DFT results

| Crystal | System | Theory | Remark | Result |
|---|---|---|---|---|
| bare Si(100), with buckled dimers (p(2×2)) | C atom (bonded to 3 H and Al) of intact adsorbed AlMeCl2, coverage 0.85 per nm² | HSE06 ΔSCF on r²SCAN+rVV10 geometries | its lab check passed, but had no case like this; at best metastable, as a reacted form is lower | C 1s XPS peak position on a binding-energy scale zeroed at the adsorbate-free surface's vacuum level and calibrated with one measured line 289.09 eV |
| pre-reaction complex for MoO<sub>2</sub>Br<sub>2</sub> + SiH(NH<sub>2</sub>)<sub>3</sub> → MoH(O)(OSi(NH<sub>2</sub>)<sub>3</sub>)Br<sub>2</sub> in the gas phase | singlet; second reactant: a molecular model of a hydride on nitride; surface modeled: silicon nitride | ωB97M-V//ωB97X-D3(BJ) | not checked against measurements | ΔH(298 K) relative to separated reactants -66.3 kJ/mol |